Calculated properties

BEEF-vdW on rev-vdW-DF2 geometries predicts that an ordered monolayer of the phosphonic acid C10H6F17O3P (R-PO(OH)2 → RPO3H* + H*, R = 1H,1H,2H,2H-perfluorodecyl, H* on a surface anion) on bare α-Al2O3(0001) (3.41 molecules per nm², 2 per cell) (remark: this kind of calculation missed its lab check; such changes were mostly too negative; protons moved, so the layer isn't quite the equation's product; includes a rearrangement of the surface) has a change in work function after coating, taken as the vacuum-level step with band bending neglected of 1.61 eV.